First-principles data

r²SCAN+rVV10 run on Rh(111) (clean surface), surface Rh atom (bonded to 9 Rh, and to O of the adsorbate; 0.1 Å above the adsorbate-free surface's top heavy atom) beside intact adsorbed SiMe3(OMe), coverage 1.01 per nm² finished: minimum bond distance r_min(Rh–Rh) = 2.69 Å, largest bonded Rh–Rh distance = 2.72 Å, Rh–O bond length to the adsorbate = 2.31 Å
DD-r²SCAN run on 4H-carborundum [#186], Be_C defect, on the quasi-cubic site of C, net spin 2 μB at charge +2 and 3 μB at charge +1, in a metastable form at charge +2 (remark: it has rearranged away from the named sites; one charge is never the lowest (negative U)) finished: offset ΔQ of the potential energy curve minima for charge states +2 and +1 = 6.01 amu^½ Å, largest shift in atomic position between the relaxed +2 and +1 charge states = 1.81 Å
r²SCAN run on amorphous 2:1:1 indium-gallium-zinc oxide, O atom (bonded to 1 In, 1 Ga and 2 Zn; 2.70 Å from the defect) at interstitial H (charge -1; as a hydroxyl; nearest metals Zn at 2.1 Å, Zn at 2.3 Å, Ga at 2.3 Å, In at 2.7 Å and In at 3.0 Å) (remark: such values missed their lab check; a learned potential made the glass; it may ionize in a larger cell; metals trap two of the electrons, and in HSE06 such forms are almost never as stable as charge +1; the sign means little, as η is near 1) finished: C_Q (e²qQ/h) of ¹⁷O = 2.77 MHz, asymmetry parameter of the nuclear quadrupole interaction = 0.90
r²SCAN+rVV10 run on Ge(110) surface with Cl termination, neutral C atom on Ge's site, 1.36 nm² cell (remark: this method missed its lab check; includes the strain of a crowded layer) finished: E_seg(6→surface), negative = favourable = -0.63 eV, segregation energy from the 6th to the 2nd atomic layer, negative if favorable = -0.68 eV, E_seg(6→3), negative = favourable = -0.22 eV, E(layer 4) − E(layer 6) = -0.10 eV